rev-vdW-DF2 predicts that AlF2I* on Al-terminated D0₂₃ (tI16) ZrAl3(110) has a d_min(Al_ads-Al_surf) of 2.77 angstrom, a shortest interfacial Al–Zr bond, adsorbate Al to surface Zr of 2.81 angstrom, a shortest interfacial F–Al bond, adsorbate F to surface Al of 1.90 angstrom, a longest Al-F bond length in the adsorbate of 1.84 angstrom and an Al-I bond length of the adsorbed species of 2.58 angstrom.